Calculated properties

amorphous Fe–Co–B (59 at.% Fe, 30 at.% Co and 11 at.% B) by r2SCAN (remark: a learned potential made the glass) → density ρ 7.812 g cm⁻³, average atomic coordination 12.5, mean bond length 2.507 Å, formation energy E_f 0.0477 eV atom⁻¹
amorphous Ge–Sb–Se–S (23 at.% Ge, 22 at.% Sb, 29 at.% Se and 26 at.% S) by r2SCAN+rVV10 (remark: a learned potential made the glass) → density ρ 4.405 g cm⁻³, modulus of elasticity in tension 23.0 GPa, average atomic coordination 2.70, mean bond length 2.474 Å, formation energy E_f -0.172 eV atom⁻¹
amorphous aluminum hafnium yttrium oxide (Hf/(Al+Hf+Y) = 0.27, Y/(Al+Hf+Y) = 0.1) by r2SCAN+rVV10 (remark: a learned potential made the glass) → density ρ 5.431 g cm⁻³, modulus of elasticity in tension 143 GPa, average cation coordination 5.26, mean bond length 1.966 Å, formation energy E_f -3.43 eV atom⁻¹
amorphous Hf73Al27 oxide by r2SCAN+rVV10 (remark: a learned potential made the glass) → density ρ 8.130 g cm⁻³, modulus of elasticity in tension 155 GPa, average cation coordination 5.97, mean bond length 2.044 Å, formation energy E_f -3.60 eV atom⁻¹
amorphous Ge–As–Se (19 at.% Ge, 15 at.% As and 66 at.% Se) by r2SCAN+rVV10 (remark: a learned potential made the glass) → density ρ 4.176 g cm⁻³, modulus of elasticity in tension 13.5 GPa, average atomic coordination 2.53, mean bond length 2.395 Å, formation energy E_f -0.131 eV atom⁻¹
amorphous Ge16Sn12Se72 by r2SCAN+rVV10 (remark: a learned potential made the glass) → density ρ 4.407 g cm⁻³, modulus of elasticity in tension 16.2 GPa, average atomic coordination 2.57, mean bond length 2.447 Å, formation energy E_f -0.197 eV atom⁻¹
amorphous aluminum lanthanum zirconium oxide (La/(Al+La+Zr) = 0.18, Zr/(Al+La+Zr) = 0.05) by r2SCAN+rVV10 (remark: a learned potential made the glass) → density ρ 4.011 g cm⁻³, modulus of elasticity in tension 129 GPa, average cation coordination 5.07, mean bond length 2.013 Å, formation energy E_f -3.36 eV atom⁻¹
amorphous Ge8S56Se36 by r2SCAN+rVV10 (remark: a learned potential made the glass) → density ρ 2.989 g cm⁻³, modulus of elasticity in tension 10.3 GPa, average atomic coordination 2.16, mean bond length 2.213 Å, formation energy E_f 0.0197 eV atom⁻¹
amorphous lanthanum tantalum hafnium aluminum oxide (Ta/(La+Ta+Hf+Al) = 0.33, Hf/(La+Ta+Hf+Al) = 0.14, Al/(La+Ta+Hf+Al) = 0.06) by r2SCAN+rVV10 (remark: a learned potential made the glass) → density ρ 7.097 g cm⁻³, modulus of elasticity in tension 88.8 GPa, average cation coordination 6.31, mean bond length 2.255 Å, formation energy E_f -3.52 eV atom⁻¹
amorphous hafnium zirconium strontium oxide (Zr/(Hf+Zr+Sr) = 0.33, Sr/(Hf+Zr+Sr) = 0.07) by r2SCAN+rVV10 (remark: a learned potential made the glass) → density ρ 7.791 g cm⁻³, modulus of elasticity in tension 142 GPa, average cation coordination 6.47, mean bond length 2.158 Å, formation energy E_f -3.69 eV atom⁻¹
amorphous Sn54Zn35Hf11 oxide by r2SCAN+rVV10 (remark: a learned potential made the glass) → density ρ 6.662 g cm⁻³, modulus of elasticity in tension 111 GPa, average cation coordination 5.38, mean bond length 2.048 Å, formation energy E_f -1.94 eV atom⁻¹
amorphous Si50La31Mg19 oxide by r2SCAN+rVV10 (remark: a learned potential made the glass) → density ρ 4.033 g cm⁻³, modulus of elasticity in tension 74.8 GPa, average cation coordination 5.10, mean bond length 2.077 Å, formation energy E_f -3.27 eV atom⁻¹
amorphous silicon boron magnesium oxide (B/(Si+B+Mg) = 0.37, Mg/(Si+B+Mg) = 0.11) by r2SCAN+rVV10 (remark: a learned potential made the glass) → density ρ 2.116 g cm⁻³, modulus of elasticity in tension 47.8 GPa, average cation coordination 3.70, mean bond length 1.598 Å, formation energy E_f -2.80 eV atom⁻¹
amorphous Ta55Mg45 oxide by r2SCAN+rVV10 (remark: a learned potential made the glass) → density ρ 6.554 g cm⁻³, modulus of elasticity in tension 113 GPa, average cation coordination 5.42, mean bond length 1.998 Å, formation energy E_f -3.04 eV atom⁻¹
amorphous hafnium aluminum zirconium oxide (Al/(Hf+Al+Zr) = 0.29, Zr/(Hf+Al+Zr) = 0.2) by r2SCAN+rVV10 (remark: a learned potential made the glass) → density ρ 7.244 g cm⁻³, modulus of elasticity in tension 147 GPa, average cation coordination 5.92, mean bond length 2.046 Å, formation energy E_f -3.58 eV atom⁻¹
amorphous Si87Ca13 oxide by r2SCAN+rVV10 (remark: a learned potential made the glass) → density ρ 2.329 g cm⁻³, modulus of elasticity in tension 65.1 GPa, average cation coordination 4.21, mean bond length 1.753 Å, formation energy E_f -3.01 eV atom⁻¹
amorphous In–Ge–Te–Se (7 at.% In, 8 at.% Ge, 18 at.% Te and 67 at.% Se) by r2SCAN+rVV10 (remark: a learned potential made the glass) → density ρ 4.780 g cm⁻³, modulus of elasticity in tension 17.1 GPa, average atomic coordination 2.44, mean bond length 2.512 Å, formation energy E_f -0.0891 eV atom⁻¹
amorphous SiZrON (37.9 at.% Si, 2.9 at.% Zr, 14.8 at.% O and 44.4 at.% N) by r2SCAN+rVV10 (remark: a learned potential made the glass) → density ρ 3.137 g cm⁻³, modulus of elasticity in tension 205 GPa, average cation coordination 4.14, mean bond length 1.766 Å, formation energy E_f -1.50 eV atom⁻¹
amorphous In–Ge–Se (19 at.% In, 47 at.% Ge and 34 at.% Se) by r2SCAN+rVV10 (remark: a learned potential made the glass) → density ρ 5.361 g cm⁻³, modulus of elasticity in tension 47.7 GPa, average atomic coordination 3.57, mean bond length 2.588 Å, formation energy E_f -0.159 eV atom⁻¹
amorphous Ni–W–Si (76 at.% Ni, 12 at.% W and 12 at.% Si) by r2SCAN (remark: a learned potential made the glass) → density ρ 10.28 g cm⁻³, average atomic coordination 12.2, mean bond length 2.505 Å, formation energy E_f -0.0802 eV atom⁻¹
amorphous Ge–Te–Se (34 at.% Ge, 45 at.% Te and 21 at.% Se) by r2SCAN+rVV10 (remark: a learned potential made the glass) → density ρ 5.123 g cm⁻³, modulus of elasticity in tension 21.3 GPa, average atomic coordination 2.73, mean bond length 2.595 Å, formation energy E_f -0.0157 eV atom⁻¹
amorphous SiBAlON (27 at.% Si, 9.5 at.% B, 3.2 at.% Al, 35 at.% O and 25.3 at.% N) by r2SCAN+rVV10 (remark: a learned potential made the glass) → density ρ 2.528 g cm⁻³, modulus of elasticity in tension 124 GPa, average cation coordination 3.74, mean bond length 1.643 Å, formation energy E_f -2.02 eV atom⁻¹
amorphous Ge–Te–Se (17 at.% Ge, 15 at.% Te and 68 at.% Se) by r2SCAN+rVV10 (remark: a learned potential made the glass) → density ρ 4.489 g cm⁻³, modulus of elasticity in tension 14.6 GPa, average atomic coordination 2.39, mean bond length 2.436 Å, formation energy E_f -0.0667 eV atom⁻¹
amorphous Al79Si13Hf8 oxynitride with 26% N by r2SCAN+rVV10 (remark: a learned potential made the glass) → density ρ 3.768 g cm⁻³, modulus of elasticity in tension 164 GPa, average cation coordination 4.46, mean bond length 1.844 Å, formation energy E_f -2.68 eV atom⁻¹